DFT results

## BaCuZnGa (#160)
r2SCAN results
Ba 5d partial density of states at the Fermi level per eV per Ba atom: 1.11
Cu 3d partial density of states at the Fermi level per eV per Cu atom: 0.086
Zn 3d partial density of states at the Fermi level per eV per Zn atom: 0.011
Ga 4s partial density of states at the Fermi level per eV per Ga atom: 0.027
Ga 4p partial density of states at the Fermi level per eV per Ga atom: 0.44

## C₁₂H₁₂N₂O₂S₂ (#2)
r2SCAN+rVV10 results
carbon 2p occupation number per atom: 2.7
centroid of the occupied C 2p PDOS (E_VBM = 0): -5.35 eV
hydrogen 1s occupation number per atom: 0.7
centroid of the occupied H 1s PDOS (E_VBM = 0): -5.79 eV
oxygen 2p occupation number per atom: 4.5
centroid of the occupied O 2p PDOS (E_VBM = 0): -3.88 eV

## InCrCl₆ (#5)
r2SCAN+U+rVV10 results
shear modulus: 11.1 GPa
elastic modulus: 28.2 GPa
Poisson's ratio: 0.26
calculated density: 3.24 g/cm³
bulk modulus: 17.7 GPa
Ranganathan–Ostoja-Starzewski anisotropy index: 2.2

## Rb2SeS3 (C2/c)
r2SCAN+rVV10 results
mean Bader atomic volume of rubidium: 26.3 Å³
mean Bader atomic volume of selenium: 26.7 Å³
mean Bader atomic volume of sulfur: 29.8 Å³